{"compound": "BaMn3O4", "space_group": "Pmn21", "system": "element: Mn", "method": "PBEsol+U+V", "mean U by linear response [eV]": 6.58, "mean V to the ligands by linear response [eV]": 1.05, "d share of the valence-band top by PBEsol+U+V [%]": 26}
{"compound": "LTO La2NiO4", "system": "element: Ni", "method": "PBEsol+U+V", "mean U by linear response [eV]": 8.11, "mean V to the ligands by linear response [eV]": 0.76, "d share of the valence-band top by PBEsol+U+V [%]": 16}